First-principles data

compound; symmetry; system; functional; remark; mean electron mass [electron masses]
triclinic Sc₂AlGaN₄; P-1; P-1 configuration, 80% heteroatomic pairs; DFT (PBE); -; 0.41
Ruddlesden-Popper Sr2ZrO4; I4/mmm; -3% biaxial strain in the (001) plane; DFT (r2SCAN); doubtful; 0.51
rhombohedral Zn₃In₂O₆; R3m; -; DFT (PBEsol); -; 0.13
rhombohedral Na₂TaNbO₆; R3; -; DFT (r2SCAN); -; 0.75